| compound | symmetry | theory | remark | result |
|---|---|---|---|---|
| V3Ta2WC6 | P4mm | r²SCAN+SOC | - | density of electronic states g(E) within roughly 0.4 eV on either side of the Fermi level 0.457 states/eV per atom |
| NbAgCo3Ni | R3m | LDA | - | density of electronic states g(E) within roughly 0.4 eV on either side of the Fermi level 1.196 states/eV per atom; degree of spin polarisation around EF -24.22 %; largest single-site spin moment (m_max) 0.447 μB |
| GeSi4C | Cm | r²SCAN+SOC | - | density of electronic states g(E) within roughly 0.4 eV on either side of the Fermi level 0.099 states/eV per atom |
| ordered Zr0.5Ti0.5TaSi | P4mm | r²SCAN | - | density of electronic states g(E) within roughly 0.4 eV on either side of the Fermi level 0.453 states/eV per atom; highest Γ-point phonon frequency of the simulation cell 389.9 1/cm; mixing enthalpy with respect to P4/nmm ZrTaSi and P4/nmm TiTaSi 14.63 meV per atom |
| Y2ZrN3 | C2/m | r²SCAN+SOC | - | density of electronic states g(E) within roughly 0.4 eV on either side of the Fermi level 0.191 states/eV per atom |
| NaLi2O9 | Imm2 | rev-vdW-DF2 | - | density of electronic states g(E) within roughly 0.4 eV on either side of the Fermi level 0.255 states/eV per atom |
| Ta4GaGe | I422 | MS-B86bl | - | density of electronic states g(E) within roughly 0.4 eV on either side of the Fermi level 0.569 states/eV per atom |
| ZrPdLi | Fmm2 | HSE | - | density of electronic states g(E) within roughly 0.4 eV on either side of the Fermi level 0.465 states/eV per atom |
| ZrPd2Al | Immm | HSE | - | density of electronic states g(E) within roughly 0.4 eV on either side of the Fermi level 0.457 states/eV per atom |
| ordered AgBr0.5I0.5Cl | P1 | PBEsol+D3(BJ) | - | density of electronic states g(E) within roughly 0.4 eV on either side of the Fermi level 0.567 states/eV per atom |
| TaNb5S6 | P-31m | TM | - | density of electronic states g(E) within roughly 0.4 eV on either side of the Fermi level 0.610 states/eV per atom |
| Ag4SnSb | P4mm | WC | - | density of electronic states g(E) within roughly 0.4 eV on either side of the Fermi level 0.316 states/eV per atom |
| MoPt3 | P6_3/mmc | rSCAN | - | density of electronic states g(E) within roughly 0.4 eV on either side of the Fermi level 0.743 states/eV per atom |
| Hf2ZrCN2 | Fmmm | LDA | - | density of electronic states g(E) within roughly 0.4 eV on either side of the Fermi level 0.231 states/eV per atom |
| In2S | P-3m1 | MS2 | doubtful | density of electronic states g(E) within roughly 0.4 eV on either side of the Fermi level 0.335 states/eV per atom |
| Zr2FeZn3 | R-3m | GGA-PBEsol | - | density of electronic states g(E) within roughly 0.4 eV on either side of the Fermi level 0.921 states/eV per atom; largest single-site spin moment (m_max) 1.729 μB |